First-principles data

Within r²SCAN+rVV10, the reaction O-H* + SnCl4 → O-SnCl3* + HCl (first ligand exchange) on amorphous InGaZnO4 with 6.9 OH per nm² (1.16 nm² cell) (remark: one patch of a glass that a learned potential made; other bonds change too) is found to have a highest occupied level of the slab (after the step, with any gaseous product gone, relative to vacuum) of -6.90 eV, a lowest unoccupied level of the slab (after the step, with any gaseous product gone, relative to vacuum) of -5.16 eV and a change in the cell's outward dipole (after the step, with any gaseous product gone, from the surface before the step) of -0.78 e Å.

Within DD-RSH-CAM, a Ni<sub>Zn</sub> center in Zn<sub>2</sub>SnO<sub>4</sub> (zinc orthostannate) (P4<sub>1</sub>22) (on the 4a site with 6 O neighbours at a mean 2.13 Å) (remark: this method missed its lab check on levels) is found to have an emission width at 300 K (electron capture at charge +1) of 0.67 eV.

An O atom (bonded to 3 Ga at 1.84 to 1.90 Å) in amorphous In-Ga-O with In:Ga = 1:2 (defect-free, quenched sample 4) was studied in HSE06 on r²SCAN geometries (remark: such values missed their lab check; a learned potential made the glass), where its quadrupole coupling C_Q of ¹⁷O equals 5.27 MHz.

Within HSE06, O-vacancy defect near the interface of an amorphous ZrO<sub>2</sub> film on amorphous Al<sub>2</sub>O<sub>3</sub> (5.2 Å into the amorphous Al2O3 from interface 1, at a site bonded to 3 Al) (remark: one site in one model; a nearby site is lower; a lower state of another sort isn't counted; a lower structure may be missing; this method missed its lab check) is found to have an effective correlation energy U (charge +1) of -0.43 eV.

Within harmonic transition-state theory on r²SCAN+rVV10//rev-vdW-DF2, the dissociation of adsorbed CH<sub>3</sub>CH<sub>2</sub>I into adsorbed CH<sub>3</sub>CHI and H on O-precovered Mo(110) (10.7 O atoms per nm²) (1.12 nm² cell) (remark: the same calculation in rev-vdW-DF2 missed its lab check on clean surfaces' barriers; the layer rearranges into a higher form than its reference, and a lower one may exist; an adsorbed state may be short-lived; the layer rearranges into a lower form than its reference; the layer has a lower arrangement that the search missed; further bonds break past the saddle) is found to have a log10 of the backward rate constant in s⁻¹ (300 °C, per site at unit coverages) of 4.9.

The etch step (*Ge)2(*GeH)GeBr + HBr(g) → (*Ge)2GeBr2 + *GeH2 (HBr breaking the Ge-Ge dimer bond) on H-terminated Ge(100)-(2×1) (one H per dimer atom) (1.28 nm² cell) was studied in RPBE//r²SCAN+rVV10 (remark: r2SCAN+rVV10 missed its lab check on barriers), where its activation barrier (from the adsorbed state) equals 1.46 eV, its transition-state energy (relative to the separated reactants) equals 1.51 eV, its reverse barrier equals 0.84 eV and its overall barrier (largest rise from any state to a later one) equals 1.51 eV.

Within PBEsol, Al transport along the (11-22)/[1-100] symmetric tilt grain boundary in hexagonal close-packed Ru (remark: the same calculation in r2SCAN missed its lab check) is found to have a segregation energy from its most stable site in bulk Ru (negative if bound) of -0.34 eV.

A Cl atom (in Cl2HOV; bonded to V; one of 2 alike) of the adsorbed product of the step O-VCl3* + H2O → O-VCl2(OH)* + HCl (earlier: VCl4 binds at O-H and loses Cl as HCl) on α-cristobalite SiO<sub>2</sub>(101) surface with 4.9 single silanol groups per nm² (coverage 0.61 per nm²) was studied in r²SCAN on r²SCAN+rVV10 geometries (remark: the product may have lower forms), where its Bader charge of Cl (ground state) equals -0.50 e, its Bader charge of Cl (with the core hole, counting its charge) equals 0.13 e, its adsorbate's gain of Bader electrons with the core hole (which overstates the charge transfer) equals 0.18 and its range of the initial-state Cl 2p3/2 shifts over the like atoms (highest less lowest) equals 0.24 eV.

Random substitution of ruthenium by magnesium in RuAl (ruthenium aluminide) (Pm-3m) (2.8 per 100 lattice sites, or 6% of the Ru sites) was studied in PBEsol, where its shortest distance from Mg to the nearest Mg equals 3.10 Å, its shortest distance from Mg to the nearest Ru equals 2.76 Å, its shortest distance from Mg to the nearest Al equals 2.63 Å, its shortest distance from Ru to the nearest Ru equals 2.88 Å, its shortest distance from Ru to the nearest Al equals 2.46 Å and its shortest distance from Al to the nearest Al equals 2.72 Å.

the overall reaction Ti(CH<sub>3</sub>CH(CH<sub>3</sub>)O)4(g) + 2 SiH<sub>3</sub>CH<sub>3</sub>(g) → TiSi<sub>2</sub>(s) + 4 CH<sub>3</sub>C(CH<sub>3</sub>)O(g) + 4 H<sub>2</sub>(g) + 2 CH<sub>4</sub>(g) was studied in RPBE//rev-vdW-DF2 (remark: this method missed its lab check, putting depositions too far uphill), where its electronic reaction energy equals 3.74 eV, its reaction free energy with each gas at 1 bar (200 °C) equals -1.55 eV, its reaction free energy with each gas at 1 bar (300 °C) equals -2.51 eV and its reaction free energy with each gas at 1 bar (400 °C) equals -3.48 eV.

Within DD-r²SCAN, the Si<sub>Hf</sub>-La<sub>Hf</sub> complex in HfSiO<sub>4</sub> (hafnium orthosilicate) (I4<sub>1</sub>/amd) (in its lowest form at each charge) (remark: the pair may not be bound; not checked against measurements) is found to have a transition level above valence band (-2/-3) of 7.02 eV, a pressure coefficient of the transition level's height above the valence band (-2/-3) of 52 meV/GPa and a pressure coefficient of the transition level's depth below the conduction band (-2/-3) of -27 meV/GPa.

Within HSE06-D3//r²SCAN+rVV10, InMe3 adsorbed on AlN(10-10), with one NH2 on each top Al and one H on each top N (coverage 1.08 per nm², intact) (remark: not checked against measurements) is found to have an adsorption energy (negative if bound) of -1.12 eV.